With LDA, we obtain for indium-doped HfO2 in the polar Pca2_1 phase, In on 6.25% of cation sites with compensating V_O on 1.56% of O sites ((111) epitaxial film, 0% biaxial strain, alloy modeled by one Hf30In2O63 SQS) (remark: not checked against measurements) an a-axis lattice constant of 5.191 Å, a lattice parameter b of 4.987 Å and a lattice parameter c of 5.013 Å.

With ωB97M(2)//PBE0-D3(BJ), we obtain for the gas-phase reaction SnMe3(iPr) → SnHMe3 + propene (remark: not checked against measurements) a reaction enthalpy ΔHr at T = 298 K of 95.1 kJ/mol.

With transition-state theory on ωB97M-V//r2SCAN+rVV10, we obtain for the reaction C5H13O3Si* + H* → C5H14O3Si at a full inhibitor layer of trimethoxy(propyl)silane (bound by Si(nPr)(OMe)3 + H* → SiC5H13O2* + CH4O; 2.8 per nm²) on amorphous SiO2 with 4.1 OH per nm² (1.45 nm² cell) (remark: r2SCAN+rVV10 missed its lab check on layers' densities and losses; a higher saddle may lie on the way; one patch of a glass that a learned potential made; the slab has a lower form; with estimated vibrations) a base-10 logarithm of the forward rate constant in s⁻¹ at 250 °C of -22.9.

With LAK on r2SCAN geometries, we obtain for a Zn atom (bonded to 5 O; 2.82 Å from the defect) at interstitial H (charge -1; as H on metal; nearest metals Zn at 1.6 Å, In at 2.3 Å, In at 2.5 Å, Zn at 2.8 Å and In at 3.1 Å) in amorphous In-Zn mixed oxide with a molar In-to-Zn ratio of 1:2 (remark: such values missed their lab check; a learned potential made the glass; the structure isn't a minimum in HSE06; usually not the lowest form at this charge; includes a lasting rearrangement of the glass) an electric quadrupole interaction constant C_Q(⁶⁷Zn) of 13.5 MHz.

With r2SCAN ΔSCF on r2SCAN+rVV10 geometries, we obtain for an O atom (in C2H4O; bonded to C, and to Si of the surface) of reacted MeCHO (inserted into a surface Si-Si bond) on Si(100)-(2×1) with the dangling bond of every dimer atom saturated by one Cl (at a coverage of 0.85/nm²) (remark: not checked against measurements; other products may be lower) a core-level O 1s binding-energy shift (relative to O bonded to C in gaseous MeCHO) of -1.28 eV, an initial-state part of the O 1s shift (relative to O bonded to C in gaseous MeCHO) of 1.52 eV and a final-state (screening) part of the O 1s shift (relative to O bonded to C in gaseous MeCHO) of -2.80 eV.

Calculations on the reaction N-H* + Ti(NMe2)4 → N-Ti(NMe2)3* + HNMe2 (Ti(NMe2)4 = tetrakis(dimethylamido)titanium) on amorphous Si3N4 with 4.3 NH2 and 4.3 NH per nm² (1.16 nm² cell) with ωB97M-V//r2SCAN+rVV10 (remark: r2SCAN+rVV10 missed its lab check on barriers; its edge-sharing tetrahedra may be unusually reactive; one patch of a glass that a learned potential made; the slab has a lower form) yield a surface reaction barrier starting from the adsorbed state of 0.66 eV and an ETS relative to the separated reactants of -0.34 eV.

With ωB97X-D3(BJ), we obtain for the product complex of the gas-phase protolysis Ir(MeCp)(chd) + CH3OH → Ir(CH3O)(chd) + MeCpH (singlet; MeCpH: 1-methylcyclopentadiene, chd: 1,3-cyclohexadiene) a H–C separation for the bond created by the reaction of 1.10 Å and a H-C Mayer bond order (bond formed by the reaction) of 0.93.

With binary-encounter-Bethe (BEB) theory on Hartree-Fock orbitals with an ωB97M-V threshold, we obtain for gaseous SnHBr (name: bromohydridotin) (remark: not checked against measurements) a total electron-impact ionization cross section at the peak of 9.13 Å² and an electron impact energy at maximum σ_ion of 54 eV.